NaAlSiO4 (I-4); DFT (r2SCAN); theoretical electronic band gap: 5.69 eV
CuSiS3 (Pmma); HSE06+D3(BJ); theoretical electronic band gap: 0.00 eV
gold lead arsenide (AuPbAs) (R3m); hybrid DFT (HSE06); theoretical electronic band gap: 0.44 eV
lanthanum copper oxide (LaCuO2) (P63/mmc); PBE0; theoretical electronic band gap: 4.66 eV
Pd-Ag compound PdAg7 (Fm-3m), on the lattice of PdZn7; hybrid DFT (HSE06); theoretical electronic band gap: 0.00 eV
ordered Mg0.5Cd0.25Zn0.25Se0.5S0.5 (Amm2); DD-r2SCANH; theoretical electronic band gap: 3.60 eV
W-Ta-Pd compound WTaPd4 (P4/mmm); hybrid DFT (HSE06); theoretical electronic band gap: 0.00 eV
lead cadmium selenide (PbCdSe2) (P3m1); DFT-LDA; theoretical electronic band gap: 0.78 eV
copper platinum silicide (CuPt2Si) (C2/m); hybrid DFT (HSE06); theoretical electronic band gap: 0.00 eV
Ag2HgGeTe4 (I-4), -1.5% biaxial strain in the (001) plane; B1WC; theoretical electronic band gap: 0.47 eV
lanthanum iridium oxide (La6IrO12) (R-3), +2.4% uniaxial strain along [0001]; vdW-DF-cx; theoretical electronic band gap: 0.55 eV
YSH (P63/mmc), +1% biaxial strain in the (11-20) plane; SCAN0; theoretical electronic band gap: 3.93 eV
Zr-Cu-Zn compound Zr2CuZn (P4/mmm), on the lattice of Zr2AuZn; DFT (r2SCAN); theoretical electronic band gap: 0.00 eV
rubidium thallium selenide (RbTlSe) (R3m); WC; theoretical electronic band gap: 1.45 eV
cesium lanthanum indium iodide (CsLaIn2I6) (R3), +0.8% biaxial strain in the (0001) plane; r2SCAN+D3(BJ); theoretical electronic band gap: 2.46 eV
Mn (R-3m); r2SCAN-L; theoretical electronic band gap: 0.00 eV [measured: Mn (phase not stated): band gap 0 eV (a metal, no gap)]